Calculated properties

crystal	symmetry	case	theory	remark	substitution energy [eV]
MgSn3	I4/mmm	Bi substituting for Sn (site 2 of 2), 1 in 24	MACE-MPA-0 (machine-learned potential)	-	0.03
trigonal ordered In0.75Ga0.25N	P3m1, #156	O_N defect (site 2 of 4), 1 out of 16	DFT (PBEsol)	doubtful: it includes the strain energy of another functional's geometry	-2.24
orthorhombic MgSiN2	Pna21	Be substituting for Mg, 1 in 8	r2SCAN meta-GGA	doubtful: the cell isn't fully relaxed	0.61
monoclinic Mg2Zn2SeTe3	Pm, #6	Bi_Se defect, 1 out of 4	r2SCAN+D3(BJ)	-	2.59
triclinic MgMo3S4	P-1, #2	Sb_S defect (site 3 of 4), 1 out of 16	r2SCAN meta-GGA	-	2.76
orthorhombic PdSe2	Pbca, #61	Hf_Pd defect, 1 out of 8	MS1	doubtful: it includes the strain energy of another functional's geometry	-1.38
orthorhombic Al3NP2	Imm2, #44	O_N defect, 1 out of 9	r2SCAN meta-GGA	-	-1.76
SiC	P3m1	Ir substituting for Si (site 5 of 5), 1 in 20	PET-OMat-S+D3(BJ) (machine-learned potential)	-	4.46
cubic Mn3SnC	Pm-3m, #221	B_C defect, 1 out of 7	r2SCAN meta-GGA	doubtful	-0.32
tetragonal CdGa2O4	P-42m, #111	Ge_Ga defect, 1 out of 8	PET-OMat-S (machine-learned potential)	-	0.98
CsCl-type PdCu	-	Ge_Cu defect, 1 out of 16	MS-PBEl	doubtful: it includes the strain energy of another functional's geometry	-2.31
monoclinic ordered Si0.5Ge0.5	Cm, #8	P_Si defect (next to 3 Ge and 1 Si), 1 out of 18	SevenNet-0 (machine-learned potential)	-	-0.03